Simulation summary

(111) face of germanium with one hydrogen atom chemisorbed on each outermost atom, band of the rock of CH3 bonded to Si (mixed with the antisymmetric Si-C stretch of CH3 bonded to Si; the 2nd highest in wavenumber of 3 such; 2 modes per cell) at the reacting site after the step Ge-H* + SiMe3(NMe2) → Ge-SiMe3* + HNMe2, cell area 1.2 nm² | r2SCAN+rVV10 (remark: not checked against measurements; the product may have lower forms) | IR band intensity per simulation cell (electric field along the surface normal) 0.0 km/mol
ZrF4 in its bulk form (C2/c), etch reaction ZrF4(s) + en(g) → ZrF4(en)(g) (en = ethylenediamine) | rev-vdW-DF2//r2SCAN+rVV10 (remark: only r2SCAN+rVV10 has a lab check's verdict) | overall reaction energy, normalized per atom removed 0.20 eV
HfZrO4 (hafnium zirconate) (No. 7), Cr_Hf defect, polar orthorhombic phase, Hf and Zr in alternate (001) planes, charge 0, spin 1, about C1 symmetry, nucleus: Hf with 7 O at 2.03 to 2.40 Å, 3.48 Å from the atom with the most spin | HSE06 | net unpaired spin inside the atomic Voronoi polyhedron 0.001 electrons | integrated d spin density inside the atomic PAW sphere 0.001 electrons
cubic boron nitride, C_N–O_N, charge +1, spin 1/2, about C1 symmetry, nucleus: B with 3 N at 1.56 to 1.59 Å and 1 C at 1.57 Å, 1.57 Å from the atom with the most spin | r2SCAN on HSE06 geometries (remark: in a test radical the isotropic part was over 25% off the all-electron value) | isotropic ¹¹B hyperfine coupling constant -12.7 MHz | dipolar hyperfine coupling T of ¹¹B (A∥ = a_iso + 2T) 1.75 MHz
Al vacancy near the pseudomorphic Al0.25Ga0.75N/GaN(0001) interface, 1.0 Å into the Al0.25Ga0.75N from interface 2, the N face, (000-1), of GaN against Al0.25Ga0.75N, at a site bonded to 4 N, Fermi level at the VBM of GaN, against fcc Al | r²SCAN (remark: one site in one model; a broken-symmetry spin state; not checked against measurements) | formation energy (q = +1) 9.36 eV
a-InGaZnO4 at a low density of 5.24 g/cm³, O atom (of a hydroxyl; neighbours Zn at 2.03 Å (which has 4 O), Zn at 2.08 Å (4 O), Zn at 2.10 Å (4 O); H at 0.966 Å; 0.97 Å from the defect) at interstitial H (charge +1; as a hydroxyl; nearest metals Zn at 2.7 Å, Zn at 2.7 Å, Zn at 2.7 Å, Zn at 3.5 Å and In at 3.8 Å), broadening = 1 eV, energy calibrated to expt. ZnO peak | r2SCAN with half a core hole (remark: such values missed their lab check; a learned potential made the glass) | O K-edge XANES onset energy at σ = 0.25 Mb 534.07 eV | normalized first moment of the O K-edge XAS spectrum over 528–548 eV 540.11 eV | O K-edge XAS peak position (1st of 2 peaks) 536.9 eV | O K-edge XAS peak position (peak 2 of 2) 541.7 eV
protonolysis intermediate (PtF6 + HBr → PtBrF5 + HF, gas phase), triplet, whose only reacting bonds are the old Pt-F and the new H-F | PBE0-D3(BJ)//ωB97X-D3(BJ) (remark: not checked against measurements; strong spin-orbit coupling is left out) | ΔH_298 with respect to the isolated reactants -108.6 kJ/mol
CH3CHCHC adsorbed on the Al/Cu-terminated (001) surface of η2-CuAl, indexed with b < c < a | rev-vdW-DF2 | Bader net charge Q_ads -1.91 e | change in work function due to adsorption of one adsorbate per 1.23 nm² -0.13 eV | maximum harmonic vibrational wavenumber of the adsorbate 2989 cm-1